H2O + Si(OH)(GeH3)2(SiH3) → Si(OH)2(GeH3)2 + SiH4 (in water), undissociated molecules at 1 mol/L in pure water, no explicit solvent by DLPNO-CCSD(T)/CBS//B3LYP-D4 plus ωB97M-V/SMD solvation (remark: checked against only a few measurements) → ΔG_rxn at 25 °C -95.0 kJ mol⁻¹
gas-phase dissociative ionization e⁻ + SnCl4(OMe2) → SnCl4⁺ + Me2O + 2 e⁻ by B2GP-PLYP-D3(BJ)//ωB97X-D3(BJ) (remark: not checked against measurements) → 0 K thermochemical threshold energy 11.66 eV
hydroxylated h-La2O3(0001) with 10.0 OH nm⁻², Cl atom (in Cl3Hf; bonded to Hf, and to La of the surface; accepting 2 H bonds from O; one of 2 alike) of the adsorbed product of the step O-H* + HfCl4 → O-HfCl3* + HCl, coverage 0.83 per nm² by PBEsol ΔSCF on r2SCAN+rVV10 geometries (remark: its lab check passed, but had no case like this; one of several forms of this termination; the surface is metastable, as it has a lower form; the product may have lower forms; a little less sure, as it converged slowly) → Cl 2p3/2 BE (vs. E_vac of the adsorbate-free surface, one-point calibration to experiment) 202.33 eV
a-InGaZnO (In:Ga:Zn = 2:1:2), O atom (of a hydroxyl; neighbours Zn at 1.96 Å (which has 3 O), Ga at 1.96 Å (5 O), Zn at 2.24 Å (5 O); H at 1.004 Å; 1.0 Å from the defect) at interstitial H (charge -1; as a hydroxyl; nearest metals Ga at 2.4 Å, Zn at 2.4 Å, Zn at 2.6 Å, Zn at 2.7 Å and Zn at 2.9 Å) by HSE06 ΔSCF on r2SCAN geometries (remark: a learned potential made the glass; metals trap two of the electrons, and in HSE06 such forms are almost never as stable as charge +1; includes a lasting rearrangement of the glass; without the cell's charged background, about 0.2 eV higher per unit of positive charge) → ΔBE(O 1s) relative to the O mean in the defect-free film 0.70 eV